Computed values

γ-InSe [R3m], Br on Se's site, on the 3a site with 3 In neighbours at a mean 2.65 Å, with the pure elements as reservoirs | rev-vdW-DF2 with HSE06 band edges (remark: not checked against measurements) | formation energy (EF = Eg/2): 0.34 eV | energetically most favorable charge state, Fermi level halfway between VBM and CBM: 1 e
3C-SiC, substitutional Er on the Si site (Er_Si), with the pure elements as reservoirs | r2SCAN with HSE06 band edges (remark: not converged with the cell's size; the guest's 4f shell is frozen; not checked against measurements) | formation energy (EF = Eg/2): 4.13 eV | energetically most favorable charge state, Fermi level halfway between VBM and CBM: -1 e
diamond-cubic Ge [Fd-3m], Ca on Ge's site, with the pure elements as reservoirs | r2SCAN with HSE06 band edges (remark: an unsure finite-size correction; not converged with the cell's size; not checked against measurements) | formation energy (EF = Eg/2): 1.59 eV | energetically most favorable charge state, Fermi level halfway between VBM and CBM: -2 e
Al7InN8 [Cm], substitutional Si on the Al site (Si_Al), an ordered alloy, on the 4b site with 4 N neighbours at a mean 1.89 Å, with the pure elements as reservoirs | HSE06 (remark: not checked against measurements) | formation energy (EF = Eg/2): 0.26 eV | energetically most favorable charge state, Fermi level halfway between VBM and CBM: 1 e | formation energy at the VBM for charge state +1: -2.01 eV
ZnSe, substitutional Zr on the Zn site (Zr_Zn), with the pure elements as reservoirs | r2SCAN with HSE06 band edges (remark: not checked against measurements) | formation energy (EF = Eg/2): -0.02 eV | energetically most favorable charge state, Fermi level halfway between VBM and CBM: 2 e
anatase (TiO2), Ag interstitial (Ag_i), with the pure elements as reservoirs | r2SCAN with HSE06 band edges (remark: a lower state may be missing; not checked against measurements) | formation energy (EF = Eg/2): 1.70 eV | energetically most favorable charge state, Fermi level halfway between VBM and CBM: 2 e
AlSb, substitutional As on the Al site (As_Al), with the pure elements as reservoirs | rev-vdW-DF2 with HSE06 band edges (remark: not checked against measurements) | formation energy (EF = Eg/2): 1.53 eV | energetically most favorable charge state, Fermi level halfway between VBM and CBM: 0.00 e
B-Ta2O5 [C2/c], substitutional B on the Ta site (B_Ta), with the pure elements as reservoirs | rev-vdW-DF2 with HSE06 band edges (remark: not checked against measurements) | formation energy (EF = Eg/2): 4.94 eV | energetically most favorable charge state, Fermi level halfway between VBM and CBM: -2 e
alpha-TeO2 [P41212], Mg on Te's site, with the pure elements as reservoirs | HSE06 (remark: not checked against measurements) | formation energy (EF = Eg/2): -3.23 eV | energetically most favorable charge state, Fermi level halfway between VBM and CBM: -2 e | formation energy at the VBM for charge state 0: -1.21 eV | formation energy at the VBM for charge state -2: 0.97 eV
WO3 [P21/c], Gd on W's site, with the pure elements as reservoirs | rev-vdW-DF2 with HSE06 band edges (remark: the guest's 4f shell is frozen; not checked against measurements) | formation energy (EF = Eg/2): 2.73 eV | energetically most favorable charge state, Fermi level halfway between VBM and CBM: -3 e
GaInZnO4 [R3m], substitutional La on the Zn site (La_Zn), with the pure elements as reservoirs | HSE06 (remark: a hybrid suits this metal reservoir poorly; not checked against measurements) | formation energy (EF = Eg/2): -4.37 eV | energetically most favorable charge state, Fermi level halfway between VBM and CBM: 1 e | formation energy at the VBM for charge state +1: -5.89 eV
InSb, substitutional Ga on the In site (Ga_In), with the pure elements as reservoirs | r2SCAN+rVV10 with HSE06 band edges (remark: an unsure finite-size correction; not checked against measurements) | formation energy (EF = Eg/2): 0.10 eV | energetically most favorable charge state, Fermi level halfway between VBM and CBM: 0.00 e